Calculated properties

Nb2Cr2C3 (R-3m), (01-15) surface; DFT-r2SCAN; surface energy: 1.97 J/m²
PbPtSe(210) surface (No. 198); DFT-r2SCAN; surface energy: 0.62 J/m²
KTcO(AsO₄) (No. 33), (110)-oriented surface; DFT-r2SCAN; surface energy: 0.63 J/m²
KV3Te3 (P-1), (010) surface; r2SCAN+rVV10; surface energy: 0.27 J/m²
beta-MoB (Cmcm), (010) surface; DFT-r2SCAN; surface energy: 2.80 J/m²
LaCoNi₄(041) surface (No. 65); DFT-r2SCAN; surface energy: 1.80 J/m²
BaMnSb2 (I4/mmm), (105) surface; DFT-r2SCAN; surface energy: 0.52 J/m²
Ti₃Nb₂Fe₃Ru₂Sb₅(001) surface (No. 44); DFT-PBEsol; surface energy: 1.85 J/m²